DFT results

compound	symmetry	case	theory	remark	result
tetragonal cadmium arsenide (CdAs<sub>2</sub>)	I4<sub>1</sub>22	(100) in-plane biaxial strain of +0.8%	DFT-PBEsol	-	energy relative to the unstrained cell 0.490 meV/atom; mean in-plane stress, positive in tension 0.425 GPa
orthorhombic Rh-Cu-Al compound RhCu<sub>2</sub>Al<sub>4</sub>	Cmmm	(001) in-plane biaxial strain of +2%	DFT-r2SCAN	doubtful	energy relative to the unstrained cell 9.522 meV/atom
BaAl4	I4/mmm	-0.75% biaxial strain in the (001) plane	PET-OMAD-S (machine-learned potential)	-	energy relative to the unstrained cell 0.713 meV/atom; mean in-plane stress, positive in tension -0.675 GPa
antiperovskite Li<sub>3</sub>SeH	-	(111) plane strained biaxially by +1%, remaining dimensions unchanged	PET-OMat-S+D3(BJ) (machine-learned potential)	-	energy relative to the unstrained cell 0.821 meV/atom; mean in-plane stress, positive in tension 1.146 GPa
Ga7N3As3Sb	Imm2	+2% uniaxial strain along [100], other dimensions held	DFT-r2SCAN	-	energy relative to the unstrained cell 3.931 meV/atom; uniaxial stress, positive in tension 3.015 GPa
Ni2Si	Pnma	+2% uniaxial strain along [010]	PET-OMat-S (machine-learned potential)	-	energy relative to the unstrained cell 2.762 meV/atom; uniaxial stress, positive in tension 4.190 GPa
tetragonal Mg-Ni-In compound Mg<sub>5</sub>NiIn	P4/mmm	(001) plane strained biaxially by +1.5%, remaining dimensions unchanged	PET-OMat-S (machine-learned potential)	-	energy relative to the unstrained cell 3.030 meV/atom; mean in-plane stress, positive in tension 1.503 GPa
rhombohedral nickel cobalt germanide (NiCo<sub>4</sub>Ge<sub>2</sub>)	R-3m	(0001) in-plane biaxial strain of +0.75%	DFT-r2SCAN	doubtful	energy relative to the unstrained cell 1.686 meV/atom; mean in-plane stress, positive in tension 2.838 GPa